Computed values

r²SCAN gives the In6ScY5 (011) surface (Immm, #71) (top layer half a plane of Y, then In, Y and In) a γ_surf of 1.1 J/m². r²SCAN gives the (130) surface of Zr3AlN (Cmcm) (ending in Al over 3 Zr) a γ_surf of 1.8 J/m². r²SCAN predicts that the Fe5Si3 (10-10) surface (P63/mcm, #193) (top layer Si, then Fe) has a γ_surf of 2.2 J/m². r2SCAN+rVV10 gives the (010) surface of Ba2YInTe5 (Cmc21) (ending in Te over Te) a γ_surf of 0.4 J/m². r²SCAN predicts that the (110) surface of WBe22 (Fd-3m) (ending in half a plane of Be over 2 Be and 5 Be) has a γ_surf of 2.6 J/m². r2SCAN+rVV10 predicts that the Bi6GeSe10 (0001) surface (R-3m, #166) (top layer Se, then Bi, Se, Bi, Se, Se, Bi, Se and Ge) has a γ_surf of 0.1 J/m². r2SCAN+rVV10 gives the C6H6CdN10O2S (101) surface (P-1, #2) (top layer NS, then N) a γ_surf of 0.2 J/m². r²SCAN predicts that the RhSr2 (110) surface (Fm-3m, #225) (top layer half a plane of RhSr2, then RhSr2) has a γ_surf of 0.6 J/m². r²SCAN gives the YNbO8Se2 (110) surface (Cmce, #64) (top layer 3 O, then 3 O and OSe) a γ_surf of 0.8 J/m². r²SCAN gives the InCa4O5 (100) surface (I4/m, #87) (top layer half a plane of InO, then CaO) a γ_surf of 0.6 J/m². r²SCAN gives the (210) facet of gersdorffite-P213 (NiAsS) (top layer 2 As, then 2 Ni) a γ_surf of 0.9 J/m². r²SCAN predicts that the (101) surface of BaRh2P2 (I4/mmm) (ending in P over Rh) has a γ_surf of 0.9 J/m². r²SCAN gives the perovskite BiSrO3 (10-1) surface (top layer O, then O and O) a γ_surf of 0.8 J/m². r²SCAN predicts that the PtNa2C2 (10-10) surface (P-3m1, #164) (top layer Na, then PtC2) has a γ_surf of 0.3 J/m². r²SCAN predicts that the (111) surface of Ca2ZrS4 (Pbam) (ending in 2 S over Ca) has a γ_surf of 0.6 J/m². r²SCAN predicts that the MoSi2-type ZnTi2 (101) surface (top layer half a plane of Zn, then Ti) has a γ_surf of 2.2 J/m². r²SCAN gives the (110) surface of Ca4PNSe (Cmcm) (ending in half a plane of Ca over Ca) a γ_surf of 0.9 J/m². r²SCAN predicts that the Ga8Ge (010) surface (Fmmm, #69) (top layer 3 Ga, then Ga2Ge) has a γ_surf of 0.4 J/m². r²SCAN gives the Y2Si2O7 (011) surface (P21/m, #11) (top layer O, then O) a γ_surf of 1.2 J/m². r²SCAN predicts that the FeCa4N4 (011) surface (Ibca, #73) (top layer N, then half a plane of N, Ca, Fe, Ca, Ca, 2 N, 2 Ca and N) has a γ_surf of 1.1 J/m². r²SCAN predicts that the (101) surface of FeGa5 (I4/mcm) (ending in half a plane of Ga over Ga) has a γ_surf of 1.0 J/m². r2SCAN+rVV10 gives the ordered Ba0.5Ca0.5AgAs (01-12) surface (P-3m1, #164) (top layer Ag, then As) a γ_surf of 0.9 J/m². r²SCAN gives the (100) surface of Co5Ni2 (C2/m) (ending in half a plane of Co over Ni, Co and Co) a γ_surf of 2.8 J/m². r²SCAN gives the Mo2S3 (10-1) surface (P21/m, #11) (top layer S, then S and MoS) a γ_surf of 0.3 J/m².